Calculated properties

According to Boltzmann equation in r2SCAN+U, rhombohedral Ta6CoZnCu8O24 [R3, No. 146] (temperature: 300) has a r2SCAN+U average phonon linewidth-to-frequency ratio at 300 K of 2.8 % and a κC/(κP + κC) at T = 300 K (r2SCAN+U phonon BTE) of 27.11 %.
According to Boltzmann equation in r2SCAN+U, MgVO2 [P4mm] (temperature: 300) has a r2SCAN+U average phonon linewidth-to-frequency ratio at 300 K of 0.7 %.
According to Boltzmann equation in r2SCAN+U, monoclinic HfNiLa2O6 [P21/c, No. 14] (temperature: 300) has a r2SCAN+U average phonon linewidth-to-frequency ratio at 300 K of 2.8 % and a κC/(κP + κC) at T = 300 K (r2SCAN+U phonon BTE) of 10.95 %.
At the Boltzmann equation in r2SCAN+U level, tetragonal V4PbO9 [P4/n, No. 85] (temperature: 300) shows a r2SCAN+U average phonon linewidth-to-frequency ratio at 300 K of 1.8 % and a κC/(κP + κC) at T = 300 K (r2SCAN+U phonon BTE) of 11.11 %.
At the Boltzmann equation in r2SCAN+U level, monoclinic Ag2Zn2FeP3O12 [C2/c, No. 15] (temperature: 300) shows a r2SCAN+U average phonon linewidth-to-frequency ratio at 300 K of 4.1 % and a κC/(κP + κC) at T = 300 K (r2SCAN+U phonon BTE) of 44.12 %.
At the Boltzmann equation in r2SCAN+U level, cubic Cu7LaO12 [Im-3, No. 204] shows a r2SCAN+U average phonon linewidth-to-frequency ratio at 300 K of 0.9 %.
At the Boltzmann equation in r2SCAN+U level, orthorhombic VF2 (vanadium(II) fluoride) [Pmn21, No. 31] (temperature: 300) shows a r2SCAN+U average phonon linewidth-to-frequency ratio at 300 K of 1.4 % and a κC/(κP + κC) at T = 300 K (r2SCAN+U phonon BTE) of 10.00 %.
According to Boltzmann equation in r2SCAN+U, α-vanadium(IV) oxide sulfate [P4/n, No. 85] (temperature: 300) has a r2SCAN+U average phonon linewidth-to-frequency ratio at 300 K of 1.3 % and a κC/(κP + κC) at T = 300 K (r2SCAN+U phonon BTE) of 2.79 %.
At the Boltzmann equation in r2SCAN+U level, CaCo5O10 [C2/c] (temperature: 300) shows a r2SCAN+U average phonon linewidth-to-frequency ratio at 300 K of 0.6 %.
According to Boltzmann equation in r2SCAN+U, triclinic Cu2La2O5 [P-1, No. 2] (temperature: 300) has a r2SCAN+U average phonon linewidth-to-frequency ratio at 300 K of 4.9 %.
According to Boltzmann equation in r2SCAN+U, orthorhombic NiPbNa2O4 [I212121, No. 24] (temperature: 300) has a r2SCAN+U average phonon linewidth-to-frequency ratio at 300 K of 2.3 %.
According to Boltzmann equation in r2SCAN+U, monoclinic Ni17O24 [P2/m, No. 10] (temperature: 300) has a r2SCAN+U average phonon linewidth-to-frequency ratio at 300 K of 1.0 %.